Calculated properties

orthorhombic O8Ti3V in Immm, -0.75% biaxial strain in the (100) plane by r2SCAN -> net magnetic moment μ 0.08 μB per atom
rhombohedral Co3Ge2S2 in R-3m, +4.5% shear strain between [0001] and [1-100] by PBEsol -> net magnetic moment μ 0.06 μB per atom
tetragonal AlCo4GaNb2 in P4/mmm, P4/mmm order with 100% unlike pairs by PBEsol -> net magnetic moment μ 0.50 μB per atom
CoN2 in P21/c, on the lattice of IrN2 by rVV10 -> net magnetic moment μ 0.23 μB per atom
tetragonal Br4Np in I41/amd, +2.25% biaxial strain in the (100) plane by PBEsol+U -> net magnetic moment μ 0.60 μB per atom
cubic BiMnO3 in Pm-3m by HISS -> net magnetic moment μ 0.80 μB per atom [measured: BiMnO3 (monoclinic perovskite, C2/c): saturation moment per atom = 0.72 μB]
Co3PtPd in R3m, spins alternating (11-20) planes by r2SCAN -> net magnetic moment μ 0.00 μB per atom
Ce2CuAuO2S2 in P21/m by optPBE-vdW -> net magnetic moment μ 0.14 μB per atom